Q: What does rVV10 give for YClBr2 (C2/m)?
A: The hole mass (harmonic mean over directions) is 1.364 m_e, the shear modulus (Hill average) is 5.97 GPa, the Young's modulus (Hill average) is 15.43 GPa and the Poisson's ratio (Hill average) is 0.293.

Task: estimate the PET-MAD-S 1.6+D3(BJ) (machine-learned potential) result for LiHfIrSi (F-43m, #216).
Answer: volume 14.4 Å³/atom